{"compound": "Ni₄Co₃Fe", "space_group": "Immm, orthorhombic", "system": "+1.6% biaxial strain in the (100) plane, other dimensions held", "method": "r2SCAN", "mean distance to the closest neighbouring atom [angstrom]": 2.469, "minimum first-shell distance around Co [angstrom]": 2.467, "longest Co bond length in the first coordination shell [angstrom]": 2.560}
{"compound": "TaLaMg₂O₆", "space_group": "R3̄, rhombohedral", "system": "+2% uniaxial strain along [11-20]", "method": "r2SCAN", "energy relative to the unstrained structure [meV atom⁻¹]": 3.418, "σ_uniaxial (tensile > 0) [GPa]": 4.444}
{"compound": "GaAlNb₂", "space_group": "C2/c, monoclinic", "method": "PBEsol", "electronic density of states near the Fermi level (within about 0.4 eV) [states/eV per atom]": 0.357, "relative energy E_rel (reference: P2/c ordering) [meV atom⁻¹]": 1.742}
{"compound": "C2H6Zn", "space_group": "P21/c", "method": "LDA", "remark": "doubtful: it includes the strain energy of another functional's geometry", "formation energy from the elements [eV/atom]": -0.06}
{"compound": "Al₃CuCo₃", "space_group": "R3m, rhombohedral", "system": "-1.5% uniaxial strain along [0001]", "method": "EAM (force field)", "remark": "doubtful: it relaxed to a cell whose proportions differ from the given one's by over 8%", "mean atomic volume [Å³ per atom]": 13.3}
{"compound": "SnInAlMgO₆", "space_group": "R3, rhombohedral", "method": "MVS", "conduction-band effective mass [m_0]": 0.30}
{"compound": "Ag2CuAu9", "space_group": "C2/m", "method": "PBEsol", "formation energy from the elements [eV/atom]": -0.03}
{"compound": "Sn₃Pb₃Cd₂S₈", "space_group": "Pmm2, orthorhombic", "system": "+1.5% uniaxial strain along [100]", "method": "r2SCAN", "energy relative to the unstrained structure [meV atom⁻¹]": 1.031, "σ_uniaxial (tensile > 0) [GPa]": 0.949}
{"compound": "SnHgAg₂S₂Te₂", "space_group": "Fmm2, orthorhombic", "method": "r2SCAN", "unit-cell edge length a [angstrom]": 8.507, "cell parameter along the b axis [angstrom]": 8.902, "cell length c [angstrom]": 12.32, "mass density [g/cm^3]": 6.084, "mean distance to the closest neighbouring atom [angstrom]": 2.584}
{"compound": "Mo3Ag4Cu", "space_group": "P2/m", "method": "EAM (force field)", "remark": "doubtful: it relaxed to a cell whose proportions differ from the given one's by over 8%", "mean atomic volume [Å³ per atom]": 16.8}
{"compound": "C₁₀H₁₀O₄Te₂", "space_group": "P1̄, triclinic", "method": "MVS", "conduction-band effective mass [m_0]": 1.25}
{"compound": "C₆H₁₃ClN₂", "space_group": "Cmc2₁, orthorhombic", "method": "HSE06+D3(BJ)", "remark": "doubtful", "mh* (harmonic average over directions) [m_0]": 6.901}
{"compound": "CuBr₂ (copper dibromide)", "space_group": "Pa3̄, cubic", "method": "HSE06", "electronic density of states near the Fermi level (within about 0.4 eV) [states/eV per atom]": 0.371, "electron spin polarization in an energy window around EF [%]": -94.95}
{"compound": "PtMo₂TaSe₈", "space_group": "P2/m, monoclinic", "method": "GFN1-xTB (tight binding)", "computed band-gap energy [eV]": 0.00}
{"compound": "Ag₃AsS₄ (silver tetrathioarsenate)", "space_group": "I4̄2m, tetragonal", "method": "TASK", "remark": "doubtful", "mh* (harmonic average over directions) [m_0]": 0.930}
{"compound": "ZnPd₃Y₂Si₄", "space_group": "P4̄m2, tetragonal", "system": "+1% biaxial strain in the (001) plane", "method": "r2SCAN+D3(BJ)", "mean atomic volume [Å³ per atom]": 16.9}